Simulation summary

initially clean rutile GeO$_2$(110) with 3.7 O atoms per nm² each replaced by 2 Cl atoms, removal of one surface atom as GeCl4(g), 1.07 nm² cell by rev-vdW-DF2//r2SCAN+rVV10 (remark: not checked against measurements; an upper bound; sensitive to the slab's thickness) => energy required for removal at the least strongly held site found, any ligands being taken from the surface 1.07 eV
I adsorbed on clean Si(100)-p(2×2) with tilted dimers, 3.4 atoms/nm², removal of one surface atom as SiI(g), 1.18 nm² cell by r2SCAN+rVV10 (remark: not checked against measurements; an upper bound) => energy required for removal at the least strongly held site found, any ligands being taken from the surface 5.95 eV
InP(110) + 5.4 I/nm² (adsorbed on the bare surface), removal of one surface atom as PI3(g), 1.47 nm² cell by RPBE//r2SCAN+rVV10 (remark: not checked against measurements; a rebuilt layer, which a real surface needn't reach; an upper bound) => energy required for removal at the least strongly held site found, any ligands being taken from the surface 2.16 eV
4H-SiC(000$\bar{1}$) with one H per top C atom, after an uptake of 3.1 HF nm⁻², removal of one surface atom as SiF3(g), 0.98 nm² cell by rev-vdW-DF2//r2SCAN+rVV10 (remark: not checked against measurements; a rebuilt layer, which a real surface needn't reach; an upper bound; on the hexagonally stacked one of this polytype's two terraces) => energy required for removal at the least strongly held site found, any ligands being taken from the surface 4.03 eV
bare Rh(111) following fluorine adsorption, 4.0 × 10¹⁴ cm⁻² F added, removal of one surface atom as Rh(g), 0.75 nm² cell by r2SCAN+rVV10 (remark: not checked against measurements; an upper bound; r2SCAN+rVV10's magnetism here may be an artefact) => energy required for removal at the least strongly held site found, any ligands being taken from the surface 6.77 eV
S adsorbed on clean Ge(100)-p(2×2) with tilted dimers, 0.8 atoms/nm², removal of one surface atom as Ge(g), 1.28 nm² cell by rev-vdW-DF2//r2SCAN+rVV10 (remark: not checked against measurements; an upper bound) => energy required for removal at the least strongly held site found, any ligands being taken from the surface 3.55 eV
initially bare α-Al2O3(1-102), after adsorbing 4.1 HBr per nm², removal of one surface atom as H2O(g), 1.22 nm² cell by rev-vdW-DF2//r2SCAN+rVV10 (remark: not checked against measurements; an upper bound) => energy required for removal at the least strongly held site found, any ligands being taken from the surface 3.05 eV
bare SrO-terminated tetragonal SrTiO$_3$(001) after adsorption of 7.4 HCl per nm², removal of one surface atom as SrCl2(g), 1.21 nm² cell by r2SCAN+rVV10 (remark: not checked against measurements; a rebuilt layer, which a real surface needn't reach; an upper bound) => energy required for removal at the least strongly held site found, any ligands being taken from the surface 3.73 eV
bare m-ZrO$_2$(001) + 8.4 HF(ads)/nm² in a rearranged geometry, removal of one surface atom as H2O(g), 1.07 nm² cell by r2SCAN+rVV10 (remark: not checked against measurements; a rebuilt layer, which a real surface needn't reach; an upper bound) => energy required for removal at the least strongly held site found, any ligands being taken from the surface 1.02 eV
AlN(0001) at θ(F) = 0.75 ML with respect to top-layer Al, with 6.0 × 10¹⁴ HF cm⁻² adsorbed, removal of one surface atom as NH3(g), 1.00 nm² cell by RPBE//r2SCAN+rVV10 (remark: not checked against measurements; a rebuilt layer, which a real surface needn't reach; an upper bound; the polar slab has an unscreened field) => energy required for removal at the least strongly held site found, any ligands being taken from the surface 1.67 eV
(10$\bar{1}$0) face of GaN, capped with one F per top-layer Ga and one H per top-layer N, after adsorbing 1.0 HF per nm², removal of one surface atom as GaF3(g), 0.99 nm² cell by rev-vdW-DF2//r2SCAN+rVV10 (remark: not checked against measurements; an upper bound) => energy required for removal at the least strongly held site found, any ligands being taken from the surface 3.87 eV